At the r2SCAN+rVV10 level, the radium manganese antimonide RaMn2Sb2 [I4/mmm] shows a mean net atomic charge of Ra from Bader analysis of 1.38 e, a mean net atomic charge of Mn from Bader analysis of 0.66 e and a mean net atomic charge of Sb from Bader analysis of -1.36 e.

At the DFT (r2SCAN) level, intermetallic LaNiCu [C2/m] shows a mean net atomic charge of La from Bader analysis of 1.27 e, a mean net atomic charge of Ni from Bader analysis of -0.75 e and a mean net atomic charge of Cu from Bader analysis of -0.53 e.

At the DFT (r2SCAN) level, intermetallic Y5Ag4Ga [P4/mmm] shows a mean net atomic charge of Y from Bader analysis of 1.57 e, a mean net atomic charge of Ag from Bader analysis of -1.57 e and a mean net atomic charge of Ga from Bader analysis of -1.58 e.

According to DFT (r2SCAN), intermetallic MgPd2In4 [R-3m] has a mean net atomic charge of Mg from Bader analysis of 1.46 e, a mean net atomic charge of Pd from Bader analysis of -1.15 e and a mean net atomic charge of In from Bader analysis of 0.21 e.

According to r2SCAN+rVV10, Nb3SeIBr3Cl3 [P3m1] has a mean net atomic charge of Nb from Bader analysis of 1.53 e, a mean net atomic charge of Se from Bader analysis of -0.68 e, a mean net atomic charge of I from Bader analysis of -0.45 e, a mean net atomic charge of Br from Bader analysis of -0.57 e and a mean net atomic charge of Cl from Bader analysis of -0.59 e.

At the DFT (r2SCAN) level, intermetallic CrCuAl2 [P4/mmm] shows a mean net atomic charge of Cr from Bader analysis of -0.30 e, a mean net atomic charge of Cu from Bader analysis of -1.24 e and a mean net atomic charge of Al from Bader analysis of 0.77 e.

At the DFT (r2SCAN) level, the calcium rhodium arsenide Ca2Rh3As2 [C2/m] shows a mean net atomic charge of Ca from Bader analysis of 1.38 e, a mean net atomic charge of Rh from Bader analysis of -0.58 e and a mean net atomic charge of As from Bader analysis of -0.50 e.

According to DFT (r2SCAN), the calcium rhodium zinc germanide CaRhZnGe2 [I-4m2] has a mean net atomic charge of Ca from Bader analysis of 1.41 e, a mean net atomic charge of Rh from Bader analysis of -0.72 e, a mean net atomic charge of Zn from Bader analysis of 0.24 e and a mean net atomic charge of Ge from Bader analysis of -0.46 e.

According to DFT (r2SCAN), the europium platinum boride Eu3Pt7B2 [R-3m] has a mean net atomic charge of Eu from Bader analysis of 1.37 e, a mean net atomic charge of Pt from Bader analysis of -0.68 e and a mean net atomic charge of B from Bader analysis of 0.32 e.

According to DFT (r2SCAN), intermetallic Pd3Au4Zn [C2/m] has a mean net atomic charge of Pd from Bader analysis of -0.03 e, a mean net atomic charge of Au from Bader analysis of -0.13 e and a mean net atomic charge of Zn from Bader analysis of 0.61 e.

At the DFT (r2SCAN) level, the potassium sodium lead fluoride K2NaPbF8 [P2/m] shows a mean net atomic charge of K from Bader analysis of 0.90 e, a mean net atomic charge of Na from Bader analysis of 0.92 e, a mean net atomic charge of Pb from Bader analysis of 2.49 e and a mean net atomic charge of F from Bader analysis of -0.65 e.

At the DFT (r2SCAN) level, the calcium silver phosphide CaAg4P2 [R-3m] shows a mean net atomic charge of Ca from Bader analysis of 1.46 e, a mean net atomic charge of Ag from Bader analysis of 0.09 e and a mean net atomic charge of P from Bader analysis of -0.90 e.